Computed values

Formula	Space group	Case	Theory	Remark	Theoretical band gap Eg [eV]
tetragonal CsCaCl3	#127	-	DFT-HSE06	-	6.9
InAl2N3	Imm2	+3.6% biaxial strain in the (001) plane	DFT-HSE06	-	3.0
TiHfZn4	F-43m	on the lattice of TiNbZn4	HSE12	-	0.0
orthorhombic GeSi7	#35	-	SCAN	-	0.4
trigonal InGa5As6	#157	+3% strain along the [11-20] axis, no transverse cell relaxation	DFT-HSE06	-	0.7
triclinic AlGaSe4	#1	-	DD-r²SCANH	-	2.1
tetragonal K2CdO2	#139	-	PBEsol+D3(BJ)	-	1.7
orthorhombic Sr2OsRuFe2Si4	#21	-	DFT-PBEsol	not the ground state	0.0